According to r2SCAN, amorphous Fe49Co40Nb11 (remark: a learned potential made the glass) has a density ρ of 8.299 g/cc, an average CN of 12.8, a mean bond length ⟨d⟩ of 2.616 angstrom and an energy of formation from the elements of 0.0718 eV atom⁻¹.

At the r2SCAN with HSE06's shift level, Sn0.62In0.24Zr0.14Ox glass (remark: a learned potential made the glass) shows a computed optical band gap Eg from the Tauc plot of 2.68 eV and a n(633 nm) of 2.084.

According to r2SCAN, Al0.42Hf0.36Y0.22Ox glass (remark: a learned potential made the glass) has a low-frequency dielectric constant of 15.3.

According to r2SCAN+rVV10, Ge–As–Se glass (11 at.% Ge, 11 at.% As and 78 at.% Se) (remark: a learned potential made the glass) has a density ρ of 4.226 g/cc, a modulus of elasticity of 12.9 GPa, an average CN of 2.33, a mean bond length ⟨d⟩ of 2.384 angstrom and an energy of formation from the elements of -0.0534 eV atom⁻¹.

According to r2SCAN+rVV10, amorphous Ge32Sb19As11Te38 (remark: a learned potential made the glass) has a density ρ of 5.531 g/cc, a modulus of elasticity of 28.7 GPa, an average CN of 3.01, a mean bond length ⟨d⟩ of 2.683 angstrom and an energy of formation from the elements of 0.0701 eV atom⁻¹.

According to r2SCAN, indium tin gallium oxide glass (Sn/(In+Sn+Ga) = 0.45, Ga/(In+Sn+Ga) = 0.07) (remark: a learned potential made the glass) has a low-frequency dielectric constant of 14.8.

According to r2SCAN, Ge–Si–Sb–Te glass (29 at.% Ge, 24 at.% Si, 16 at.% Sb and 31 at.% Te) (remark: a learned potential made the glass) has a low-frequency dielectric constant of 26.3.

At the r2SCAN with HSE06's shift level, Hf0.64Si0.23Al0.08Ti0.05Ox glass (remark: a learned potential made the glass) shows a computed optical band gap Eg from the Tauc plot of 4.93 eV and a n(633 nm) of 1.933.

At the r2SCAN with HSE06's shift level, Ga–Ge–Te glass (6 at.% Ga, 50 at.% Ge and 44 at.% Te) (remark: a learned potential made the glass; this method failed a lab check: Tauc gap, between like materials) shows a computed optical band gap Eg from the Tauc plot of 0.449 eV.

At the r2SCAN level, Sn0.55Ge0.29Zn0.16Ox glass (remark: a learned potential made the glass) shows a low-frequency dielectric constant of 12.3.

According to r2SCAN with HSE06's shift, amorphous Zr58Ti30Si12 oxide (remark: a learned potential made the glass) has a computed optical band gap Eg from the Tauc plot of 4.42 eV and a n(633 nm) of 2.175.

At the r2SCAN with HSE06's shift level, Ge–S glass (15 at.% Ge and 85 at.% S) (remark: a learned potential made the glass) shows a n(1550 nm) of 2.059.

According to r2SCAN+rVV10, ZrAlLaOx glass (Zr:Al:La = 83:11:6) (remark: a learned potential made the glass) has a density ρ of 5.389 g/cc, a modulus of elasticity of 132 GPa, a ⟨CN_cation⟩ of 6.42, a mean bond length ⟨d⟩ of 2.136 angstrom and an energy of formation from the elements of -3.63 eV atom⁻¹.

At the r2SCAN with HSE06's shift level, SiAlOx glass (Si:Al = 93:7) (remark: a learned potential made the glass) shows a computed optical band gap Eg from the Tauc plot of 7.49 eV and a n(633 nm) of 1.484.

At the r2SCAN with HSE06's shift level, amorphous Ga17Te77Se6 (remark: a learned potential made the glass) shows a n(1550 nm) of 4.244.

According to r2SCAN with HSE06's shift, amorphous Sn72In23Ga5 oxide (remark: a learned potential made the glass) has a n(633 nm) of 2.090.